DFT results

formula; symmetry; case; functional; remark; density of states within about 0.2 eV of the Fermi level [states/eV per atom]
LiAlTe2; Amm2; -; PBE+D3(BJ); doubtful; 0.311
trigonal HfTiRuN₃; P3m1; -; DFT-PBEsol; -; 0.431
rock-salt LaAs; Fm-3m; -3% biaxial strain in the (001) plane, other dimensions held; DFT-r2SCAN; doubtful; 0.054
orthorhombic W₄Cu₃; Fmm2; -; revPBE; -; 0.652